Simulation summary

| formula | space group | case | method | change of the net moment by a vacancy [μB] |
|---|---|---|---|---|
| tetragonal B1 K1 N2 Na2 | I4/mmm, tetragonal | v_N^0 | r2SCAN | 1 |
| Co5O8 | C2/m | neutral O vacancy | r2SCAN | 0.93 |
| rhombohedral Al1 Ga1 O3 | R32, rhombohedral | v_O^0 | HSE06 | 0.00 |
| orthorhombic As1 In1 O4 | Cmcm, orthorhombic | v_O^0 | HSE06 | 0.00 |
| tetragonal Ag2 Ge1 Hg1 Te4 | I-4, tetragonal | v_Ag^0 | r2SCAN+rVV10 | 0.00 |
| cubic Au4 Ca1 Sn12 | Im-3, cubic | v_Sn^0 | r2SCAN | 0.00 |
| Ba3MgRu2O9 | P63/mmc | neutral O vacancy | r2SCAN | 0.00 |
| Ce3Pd6Sb5 | Pmmn | neutral Sb vacancy | r2SCAN | 0.01 |
| Th2S3-type Ti2O3 | - | v_Ti^0 | r2SCAN+U | 0.00 |
| orthorhombic Bi1 Rb1 Te3 Zn1 | Cmcm, orthorhombic | v_Te^0 | r2SCAN+rVV10 | 0.19 |
| orthorhombic Ca2 Pt2 Si1 | Fdd2, orthorhombic | v_Ca^0 | r2SCAN | 0.00 |
| tetragonal Cd2 Cu1 Ga1 S4 | I-42m, tetragonal | v_Cu^0 | r2SCAN | 0.92 |
| Th3Sn2N2 | C2/m | neutral N vacancy | r2SCAN+rVV10 | 0.00 |
| Mn3WO6 | R3 | neutral O vacancy | r2SCAN+U | 0.00 |
| trigonal Ba1 Cu4 S4 | P-3m1, trigonal | v_Cu^0 | r2SCAN | 0.00 |
| tetragonal Cr1 La3 N5 | I4/mcm, tetragonal | v_N^0 | r2SCAN+rVV10 | 0.54 |
| rhombohedral As2 Ni2 O8 Sr1 | R-3, rhombohedral | v_O^0 | r2SCAN+U | 0.00 |
| hexagonal N1 Si1 Ti2 | P63/mmc, hexagonal | v_N^0 | r2SCANh | 0.00 |
| Li5Cu2Ni3O10 | P-1 | neutral O vacancy | r2SCAN | 4 |
| orthorhombic Ga1 Se1 Y2 | Cmcm, orthorhombic | v_Ga^0 | r2SCAN | 0.00 |
| double perovskite Ba2MnWO6 | Fm-3m | neutral W vacancy | r2SCANh | 0.00 |
| hexagonal Lu1 N3 Zn3 | P63/mmc, hexagonal | v_Zn^0 | r2SCAN | 0.00 |
| TiTa5C6 | C2/m | neutral C vacancy | r2SCAN | 0.00 |
| InNbO4 | C2/m | neutral Nb vacancy | r2SCAN | 1 |